compound  space group  system  theory  result
Ta4Pd  I4/m  at 7.5 GPa  DFT-r2SCAN  a-axis lattice constant 7.096 Å; c-axis lattice parameter 3.346 Å; D_calc 16.37 g/cm3; average nearest-neighbor distance ⟨dNN⟩ 2.786 Å; shortest Ta–neighbor distance in the first coordination shell 2.780 Å; distance from tantalum to the furthest atom in its first coordination sphere 3.346 Å
BaIrPb  P4/nmm  -  DFT-r2SCAN  a-axis lattice constant 4.669 Å; c-axis lattice parameter 8.155 Å; D_calc 10.03 g/cm3; average nearest-neighbor distance ⟨dNN⟩ 2.986 Å; shortest Pb–neighbor distance in the first coordination shell 2.778 Å; distance from lead to the furthest atom in its first coordination sphere 2.778 Å